DFT results

Hf3Mo2CrN6 (P3m1) (ε = +2% along [11-20], all other strain components zero) was studied in PBEsol (remark: not the ground state), where its calculated band gap equals 0.00 eV.
Lu2YSc3O9 (P3m1) (+3% biaxial strain in the (0001) plane) was studied in HSE06, where its calculated band gap equals 4.99 eV.
Within HSE06@PBE, SnSi7C8 (P3m1) (-3% [0001] uniaxial strain) is found to have a calculated band gap of 1.91 eV.
MoWO6 (P4mm) was studied in HSEsol, where its calculated band gap equals 1.17 eV.
SbGa2AlN4 (Pm) was studied in LDA, where its calculated band gap equals 0.00 eV.
Within GFN1-xTB (tight binding), SiC (P3m1) (+2.4% (10-10) biaxial strain) is found to have a calculated band gap of 2.04 eV. Measurements on unstrained SiC (4H, P63mc) find a band gap of 3.27 eV (298 K).
Within PBE, a two-dimensional crystal of WTe2 (uniaxially strained in-plane by +4%, normal to a shortest lattice vector) is found to have a calculated band gap of 0.00 eV.
Co3PdTe4 (P2/m) was studied in PBEsol (remark: doubtful), where its calculated band gap equals 0.00 eV.